First-principles data

Crystal	Space group	Theory	Remark	Result
tetragonal LaMgCu₂Al	#119	r²SCAN	elastically unstable	elastic constant (C11) 74.5 GPa; elastic constant (C12) 78.3 GPa; elastic constant (C13) 66.3 GPa; elastic constant (C33) 83.4 GPa; elastic constant (C44) 34.0 GPa; elastic constant (C66) 10.4 GPa
monoclinic CeCuS₂	#14	r²SCAN	-	elastic constant (C46) -3.6 GPa
triclinic Zr₆CuO	#2	r²SCAN	-	elastic constant (C24) 19.8 GPa; elastic constant (C25) -0.3 GPa; elastic constant (C26) 2.0 GPa; elastic constant (C34) 10.0 GPa; elastic constant (C35) -10.4 GPa; elastic constant (C36) 2.7 GPa
monoclinic C₁₂H₁₉Cl₃O₂	#4	r2SCAN+rVV10	-	elastic constant (C11) 16.2 GPa; elastic constant (C12) 5.2 GPa; elastic constant (C13) 7.6 GPa; elastic constant (C22) 17.6 GPa; elastic constant (C23) 3.4 GPa; elastic constant (C33) 20.2 GPa
NbPdB	Cmcm	r²SCAN	-	elastic constant (C44) 148 GPa; elastic constant (C55) 196 GPa; elastic constant (C66) 159 GPa
Sc4NbN5	Immm	r²SCAN	-	elastic constant (C44) 180 GPa; elastic constant (C55) 185 GPa; elastic constant (C66) 176 GPa
β-divanadium pentoxide	#11	r2SCAN+rVV10	-	elastic constant (C44) 32.7 GPa; elastic constant (C55) 35.3 GPa; elastic constant (C66) 74.9 GPa; elastic constant (C15) 3.7 GPa; elastic constant (C25) -1.0 GPa; elastic constant (C35) -5.2 GPa
cubic lutetium sesquioxide	-	r²SCAN	-	elastic constant (C11) 248 GPa; elastic constant (C12) 121 GPa; elastic constant (C44) 83.4 GPa
monoclinic ordered Rb₀.₅Li₃.₅SiO₄	#12	r²SCAN	-	elastic constant (C11) 128 GPa; elastic constant (C12) 43.3 GPa; elastic constant (C13) 28.0 GPa; elastic constant (C22) 134 GPa; elastic constant (C23) 46.9 GPa; elastic constant (C33) 129 GPa
triclinic Hg₂Mo₂O₇	#2	r²SCAN	-	elastic constant (C11) 123 GPa; elastic constant (C12) 24.3 GPa; elastic constant (C13) 63.2 GPa; elastic constant (C22) 79.5 GPa; elastic constant (C23) 8.3 GPa; elastic constant (C33) 87.9 GPa
tetragonal MgTiNi₂	#123	r²SCAN	-	elastic constant (C11) 173 GPa; elastic constant (C12) 113 GPa; elastic constant (C13) 79.0 GPa; elastic constant (C33) 150 GPa; elastic constant (C44) 62.5 GPa; elastic constant (C66) 72.4 GPa
triclinic diiron nitride	#2	r²SCAN	-	elastic constant (C11) 269 GPa; elastic constant (C12) 117 GPa; elastic constant (C13) 125 GPa; elastic constant (C22) 260 GPa; elastic constant (C23) 118 GPa; elastic constant (C33) 281 GPa
orthorhombic SrMgAg	#62	r²SCAN	-	elastic constant (C11) 56.8 GPa; elastic constant (C12) 27.8 GPa; elastic constant (C13) 21.1 GPa; elastic constant (C22) 49.9 GPa; elastic constant (C23) 31.9 GPa; elastic constant (C33) 45.5 GPa
V2CoRh	P4/mmm	r²SCAN	-	elastic constant (C11) 267 GPa; elastic constant (C12) 187 GPa; elastic constant (C13) 190 GPa; elastic constant (C33) 351 GPa; elastic constant (C44) 117 GPa; elastic constant (C66) 103 GPa
tetragonal ordered ZrSiTe₀.₅Se₀.₅	#99	r²SCAN	-	elastic constant (C11) 210 GPa; elastic constant (C12) 41.5 GPa; elastic constant (C13) 28.7 GPa; elastic constant (C33) 32.8 GPa; elastic constant (C44) 40.0 GPa; elastic constant (C66) 91.4 GPa
BSe2	P21/c	r2SCAN+rVV10	-	elastic constant (C44) 4.9 GPa; elastic constant (C55) 5.8 GPa; elastic constant (C66) 11.6 GPa; elastic constant (C15) 1.6 GPa; elastic constant (C25) 0.7 GPa; elastic constant (C35) -0.2 GPa